We ran HISS on rhombohedral ordered NbGa₀.₅Al₁.₅ (#166) and found that its computed electronic band gap is 0.00 eV.

When Y3Au2CuAl3 (P-62m) is calculated with HISS, the computed electronic band gap is 0.00 eV.